DFT results

We ran HSE on PbGeAs2 in Fdd2 and found that its electronic density of states near the Fermi level (within about 0.2 eV) is 0.298 states/eV per atom. When Al3Hf2Ti2 in #191 (+1.5% uniaxial strain along [1-100]) is calculated with LAK, the electronic density of states near the Fermi level (within about 0.2 eV) is 0.401 states/eV per atom. When Au4Mg3Nb in #123 is calculated with HISS, the electronic density of states near the Fermi level (within about 0.2 eV) is 0.340 states/eV per atom. When CoRh4 in I4/m (on the lattice of IrRh4) is calculated with optB88-vdW, the electronic density of states near the Fermi level (within about 0.2 eV) is 1.503 states/eV per atom, the spin polarization ratio near the Fermi energy is -3.50 % and the largest local magnetic moment (spin contribution) is 1.642 μB. We ran DFT-LDA on Cu4GeSb3 in #221 (remark: doubtful) and found that its electronic density of states near the Fermi level (within about 0.2 eV) is 0.451 states/eV per atom. When Ag7Zn in #225 is calculated with GGA-PBEsol, the electronic density of states near the Fermi level (within about 0.2 eV) is 0.285 states/eV per atom. When FeNiPd in #12 is calculated with mBEEF, the electronic density of states near the Fermi level (within about 0.2 eV) is 0.567 states/eV per atom, the spin polarization ratio near the Fermi energy is -53.90 % and the largest local magnetic moment (spin contribution) is 3.170 μB. We ran vdW-DF2 on NiOPSi in #26 (on the lattice of MnPSiO) and found that its electronic density of states near the Fermi level (within about 0.2 eV) is 0.490 states/eV per atom. When Ni2PdPt2Ru in #123 (+2% biaxial strain in the (001) plane) is calculated with GGA-PBEsol, the electronic density of states near the Fermi level (within about 0.2 eV) is 1.552 states/eV per atom, the spin polarization ratio near the Fermi energy is -40.05 %, the largest local magnetic moment (spin contribution) is 0.561 μB, the strain energy is 9.284 meV/atom and the mean biaxial stress (tension positive) is 5.345 GPa. We ran HSE on AuGaNiPt in #129 and found that its electronic density of states near the Fermi level (within about 0.2 eV) is 0.326 states/eV per atom. We ran HSE12s on YMgAl4 in F-43m and found that its electronic density of states near the Fermi level (within about 0.2 eV) is 0.503 states/eV per atom. We ran v2-sregTM on In2LuMgPd4 in #166 and found that its electronic density of states near the Fermi level (within about 0.2 eV) is 0.370 states/eV per atom. We ran r²SCAN on CrMo6Nb in #65 and found that its electronic density of states near the Fermi level (within about 0.2 eV) is 0.581 states/eV per atom, its G_H is 115.5 GPa, its Young's modulus (Voigt–Reuss–Hill average) is 301.2 GPa, its ν_VRH is 0.304, its polycrystalline longitudinal elastic wave velocity v_l is 6.502 km s⁻¹ and its transverse sound velocity v_t of the polycrystalline aggregate is 3.451 km s⁻¹. We ran HSE12s on AlInPSb in #11 and found that its electronic density of states near the Fermi level (within about 0.2 eV) is 0.228 states/eV per atom. When CrTi2Zn in #123 is calculated with r²SCAN, the electronic density of states near the Fermi level (within about 0.2 eV) is 0.910 states/eV per atom and the mean carrier speed at the Fermi energy is 2.820 10⁵ m/s. When rocksalt CTa (-0.8% uniaxial strain along [110]) is calculated with GGA-PBEsol, the electronic density of states near the Fermi level (within about 0.2 eV) is 0.303 states/eV per atom, the mean carrier speed at the Fermi energy is 9.800 10⁵ m/s, the strain energy is 1.200 meV/atom and the σ (uniaxial, tension positive) is -4.387 GPa.